Simulation summary

H-transfer step from adsorbed CH2CCH to the Mo(111) surface, CH2CCH* → CH2CC* + H* by rev-vdW-DF2 (remark: this method missed its lab check) → activation barrier from the adsorbed reactant 0.53 eV
NH2NH(a) → NH2(a) + NH(a) on the ruthenium (0001) surface by rev-vdW-DF2 (remark: this method missed its lab check) → activation barrier from the adsorbed reactant 0.58 eV